A (110) thin film of Mo1 Ta4 V1 (roughly 9 Å in thickness, outermost V sites occupied by Ti) was studied in GGA-PBEsol, where its electronic DOS in a window of about ±0.2 eV centered on the Fermi energy equals 1.168 states/eV per atom.
the Lu1 Sn2 (001) surface [Cmcm, orthorhombic] (thickness t = 4.3 Å) was studied in r2SCAN+SOC, where its electronic DOS in a window of about ±0.2 eV centered on the Fermi energy equals 0.213 states/eV per atom.
Within LDA, the (100) surface of BaAg2Zn2 [I4/mmm] (9.4 Å film) is found to have an electronic DOS in a window of about ±0.2 eV centered on the Fermi energy of 0.442 states/eV per atom.
the Ge3 Nb1 Si1 Ti1 (100) surface [C2, monoclinic] (thickness t = 8.6 Å) was studied in r2SCAN+SOC, where its electronic DOS in a window of about ±0.2 eV centered on the Fermi energy equals 0.523 states/eV per atom.
the Al5 Pd1 Y3 (10-10) surface [P-62m, hexagonal] (thickness t = 12.1 Å) was studied in r2SCAN+SOC, where its electronic DOS in a window of about ±0.2 eV centered on the Fermi energy equals 0.632 states/eV per atom.
A two-dimensional (2D) nanosheet of Co2 Se3 Ti1 [P2_1/m, monoclinic] (2 layers thick) was studied in r²SCAN, where its electronic DOS in a window of about ±0.2 eV centered on the Fermi energy equals 0.293 states/eV per atom, its spin polarisation near the Fermi level equals -67.57 % and its largest on-site spin moment equals 1.921 μ_B.
A (001) thin film of Ba4 In1 O1 (with a thickness of about 9 Å, orientation given in the ordered crystal's own axes) was studied in r²SCAN, where its electronic DOS in a window of about ±0.2 eV centered on the Fermi energy equals 1.053 states/eV per atom.
Within optB88-vdW, the Ru1 Zr4 (110) surface [I4/m, tetragonal] (thickness t = 11.0 Å) is found to have an electronic DOS in a window of about ±0.2 eV centered on the Fermi energy of 1.049 states/eV per atom.
the As1 Ni1 Ti2 (010) surface [P2_1/m, monoclinic] (thickness t = 3.6 Å) was studied in SG4, where its electronic DOS in a window of about ±0.2 eV centered on the Fermi energy equals 1.469 states/eV per atom.
the Cu1 Ga1 Sr2 (11-20) surface [R3m, rhombohedral] (thickness t = 8.7 Å) was studied in WC, where its electronic DOS in a window of about ±0.2 eV centered on the Fermi energy equals 0.711 states/eV per atom.
the Pt2 Ti1 Zn2 (001) surface [C2/m, monoclinic] (thickness t = 13.3 Å) was studied in GGA-PBEsol, where its electronic DOS in a window of about ±0.2 eV centered on the Fermi energy equals 0.402 states/eV per atom.
the C1 Hf2 In2 Ti4 (101) surface [I4/mmm, tetragonal] (thickness t = 19.6 Å) was studied in GGA-PBEsol, where its electronic DOS in a window of about ±0.2 eV centered on the Fermi energy equals 1.057 states/eV per atom.